DFT results

| crystal | system | theory | remark | result |
|---|---|---|---|---|
| solid Cu(C10H12NO)2 (C10H12NO has SMILES CC(C)N=c1cccccc1[O-]) | molecular crystal, space group P41212, 4 formula units per primitive cell | rev-vdW-DF2 | this method missed its lab check on differences between like compounds; melting and decomposition are ignored; this method overstates metal-organics' vapor pressures, on average over tenfold; this functional's sublimation energies depend on the pseudopotentials | log10 of the vapor pressure in Pa (25 °C) -7.7; log10 of the vapor pressure in Pa (150 °C) -0.1; log10 of the vapor pressure in Pa (200 °C) 1.8; log10 of the vapor pressure in Pa (250 °C) 3.3; sublimation temperature at a vapor pressure of 1 Torr 483 K |
| solid Cr(C9H12O3)(CO)3 (C9H12O3 has SMILES COc1cc(OC)cc(OC)c1) | molecular crystal, space group R3c, 2 formula units per primitive cell | r2SCAN+rVV10//rev-vdW-DF2 | the same calculation in rev-vdW-DF2 missed its lab check on differences between like compounds; melting and decomposition are ignored | log10 of the vapor pressure in Pa (25 °C) -7.4; log10 of the vapor pressure in Pa (125 °C) -1.3; log10 of the vapor pressure in Pa (175 °C) 0.7; log10 of the vapor pressure in Pa (225 °C) 2.3; sublimation temperature at a vapor pressure of 1 Torr 493 K |
| solid Mn(hfac)2(C3H6O)2 (C3H6O has SMILES CC(C)=O) | molecular crystal, space group Cc, an ordered model of a disordered crystal | PBE0-D4//rev-vdW-DF2 | the same calculation in rev-vdW-DF2 missed its lab check on differences between like compounds; melting and decomposition are ignored; this method overstates metal-organics' vapor pressures, on average over tenfold; a very soft mode may overstate the entropy and pressure | log10 of the vapor pressure in Pa (25 °C) -0.9; log10 of the vapor pressure in Pa (75 °C) 2.4; log10 of the vapor pressure in Pa (125 °C) 4.8; log10 of the vapor pressure in Pa (175 °C) 6.7; sublimation temperature at a vapor pressure of 1 Torr 343 K |
| solid Fe(C10H14O2)(CO)3 (C10H14O2 has SMILES CCCC(=O)OC1=CC=CCC1) | molecular crystal, space group P21/c, 4 formula units per primitive cell | r2SCAN+rVV10//rev-vdW-DF2 | the same calculation in rev-vdW-DF2 missed its lab check on differences between like compounds; melting and decomposition are ignored | log10 of the vapor pressure in Pa (25 °C) -2.8; log10 of the vapor pressure in Pa (50 °C) -1.3; log10 of the vapor pressure in Pa (100 °C) 1.1; log10 of the vapor pressure in Pa (150 °C) 3.0; sublimation temperature at a vapor pressure of 1 Torr 398 K |